Computed values

clean Cu(111), chlorotrimethylsilane adsorbed, simulation cell cross-section 0.88 nm² by r2SCAN+rVV10 => shortest Cl–Cu distance between the molecule and the surface (Cl in the molecule, Cu in the surface) 2.69 angstrom, net Bader charge of the adsorbed molecule -0.02 e